Computed values

When monoclinic Ca2FeCuO4 (C2/m) (at 4.5 GPa) is calculated with DFT-PBEsol, the total magnetic moment per atom is 0.00 μB/atom.

When trigonal BaMn2F6 (P-31m) (on the lattice of SrMn2F6) is calculated with PBEsol+DMFT, the largest screened d-shell local moment in the paramagnetic phase is 4.913 Bohr magnetons and the maximum instantaneous local moment of a d shell is 4.922 Bohr magnetons.

When triclinic C7H3ClN2O2 (P-1) is calculated with HSE06+D3, the calculated minimum direct energy gap is 3.935 eV.

We ran DFT-r2SCAN on orthorhombic Nb6Cr5Ni (Immm) and found that its near-Fermi-level density of states (DOS, window half-width ≈ 0.4 eV) is 0.905 states/eV per atom, its shear modulus (VRH average) is 64.20 GPa, its E_Hill is 174.8 GPa, its Poisson's ratio (Hill) is 0.362, its isotropic aggregate V_P is 5.979 km/s and its polycrystalline transverse sound velocity is 2.784 km/s.